We ran HSE06-D3(BJ)//r²SCAN+rVV10 on the reaction SiF4(g) → SiF3* + F* (dissociative adsorption; the two halves go to the two atoms of one dimer) at whichever two nearby dimer atoms give the lowest path (bare Ge and bare Ge) on clean Ge(001)-2x1 (2.56 nm² cell) (remark: not checked against measurements) and found that its ΔE<sub>ads</sub> before reaction (negative if bound) is -0.36 eV and its overall reaction energy, from the separated reactants to the product is -0.54 eV. We ran HSE06-D3(BJ)//r²SCAN+rVV10 on the reaction N-H* + Si3H8 → N-SiH2(SiH3)* + SiH4 (first ligand exchange) on β-Si3N4(0001) with 6.0 NH2 and 6.0 NH per nm² (1.50 nm² cell) (remark: not checked against measurements) and found that its pre-reaction adsorption energy (negative = energetically favorable) is -0.60 eV, its reaction energy from separated reactants to separated products is -0.67 eV, its energy of the separated products relative to the separated reactants for the best site identified is -0.75 eV, its net energy change for adsorption plus surface reaction, starting from separated reactants and excluding product desorption is -0.97 eV and its energy change on desorption of the product molecule (adsorbed → gas) is 0.30 eV. When the reaction O-H* + NbCl5 → O-NbCl4* + HCl (first ligand exchange) on hydroxylated monoclinic HfO2(-111), with 2.3 terminal OH and 2.3 bridging OH per nm² (1.31 nm² cell) is calculated with HSE06-D3(BJ)//r²SCAN+rVV10 (remark: not checked against measurements; includes a rearrangement of the surface; other bonds change too), the pre-reaction adsorption energy (negative = energetically favorable) is -3.33 eV. When the reaction O-Sn(tBu)(NMe2)2* + H2O → O-Sn(tBu)(NMe2)(OH)* + HNMe2 (co-reactant's ligand exchange; following O-H* + Sn(tBu)(NMe2)3 → O-Sn(tBu)(NMe2)2* + HNMe2; the grafted Sn is bonded to one O and one OH of the surface) on (010)-oriented β-Ga<sub>2</sub>O<sub>3</sub> with a hydroxylated surface, 5.8 terminal and 5.8 bridge-bonded OH per nm² (1.37 nm² cell) is calculated with RPBE//r²SCAN+rVV10 (remark: not checked against measurements), the ΔE<sub>ads</sub> before reaction (negative if bound) is -0.03 eV, the reaction energy from separated reactants to separated products is -0.72 eV, the ΔE<sub>rxn</sub> from the separated reactants to the separated products, at the most favourable site found is -1.34 eV, the E<sub>rxn</sub> with the gaseous product still adsorbed, relative to the separated reactants is -0.25 eV and the energy needed to release the adsorbed product into the gas phase is -0.47 eV. We ran r²SCAN+rVV10 on the etch step (*C)3CH + HCl(g) → (*C)2CHCl + *CH (HCl breaking the C-C back bond) on diamond(111), with one H on each top C atom (0.88 nm² cell) (remark: not checked against measurements) and found that its energy of adsorption before reaction (negative = favourable) is -0.15 eV. We ran RPBE//r²SCAN+rVV10 on the reaction O-H* + InMe3 → O-InMe2* + CH4 (first ligand exchange) on hydroxylated rutile SnO<sub>2</sub>(110) with terminal OH at 4.7 nm⁻² and bridging OH at 4.7 nm⁻² (1.29 nm² cell) (remark: not checked against measurements; sensitive to the slab's thickness) and found that its ΔE<sub>ads</sub> before reaction (negative if bound) is 0.16 eV. We ran r²SCAN+rVV10 on the etch step (*O)2SiF2 + CF3(g) → (*O)SiF2(CF3) + *O• (CF3• breaking the Si-O back bond, from the Si side) on α-quartz SiO<sub>2</sub>(0001) surface with a coverage of 9.7 F per nm² (1.44 nm² cell) (remark: not checked against measurements) and found that its adsorption energy of the reactant in the initial state, negative when bound is -0.21 eV and its reaction energy ΔE<sub>r</sub> from the isolated reactants to the product is 2.43 eV. We ran RPBE//r²SCAN+rVV10 on the etch step (*Si)3SiBr + HCl(g) → (*Si)2SiBrCl + *SiH (HCl breaking the Si-Si back bond) on Si(111):Br (1 Br per top Si) (1.15 nm² cell) (remark: not checked against measurements) and found that its energy of adsorption before reaction (negative = favourable) is 0.04 eV and its energy of the product state with respect to the non-interacting reactants is 2.82 eV.